DFT results

Calculations on the band of the antisymmetric N-C stretch of CH3 bonded to N (mixed with the skeletal bend at Hf bonded to five N; 2 modes per cell) at the reacting site after the step N-H* + Hf(NMe2)4 → N-Hf(NMe2)3* + HNMe2 on AlN(10-10), with one NH2 on each top Al and one H on each top N (0.9 nm² cell) with DFT-PBEsol (remark: not checked against measurements; the product may have lower forms; rough, from few k-points) yield an in-plane infrared intensity Ix + Iy per cell of 81 km/mol.

With r²SCAN+rVV10, we obtain for the band of the symmetric N-H stretch of weakly hydrogen-bonded NH2 bonded to Si (3 modes per cell) at the reacting site before the step N-H* + HfCp(NMe2)3 → N-Hf(C5H5)(NMe2)2* + HNMe2 on β-Si3N4(0001) with surface densities of 6.0 nm⁻² for NH2 and 6.0 nm⁻² for NH (lateral cell size 1.5 nm²) (remark: not checked against measurements) an IR intensity per cell from the dynamic dipole normal to the surface of 0.0 km/mol.